Compound & Method & Remark & Result \\
\hline
gas-phase reaction Sb(NiPr2)3 → Sb(NHiPr)(NiPr2)2 + propene & PBE0-D3(BJ) & not checked against measurements & enthalpy of activation at 298 K (one step) 257.3 kJ/mol; single-step entropy of the transition state relative to the reactants at 298 K and 1 bar -8 J/(mol K) \\
gas-phase ligand-exchange reaction TiF4 + Al(C2H5)3 → Ti(C2H5)F3 + Al(C2H5)2F & PW6B95-D3(BJ)//ωB97X-D3(BJ) & not checked against measurements & TS enthalpy at 298 K relative to separated reactants (singlet pathway, step 2 of 2) -61.3 kJ/mol \\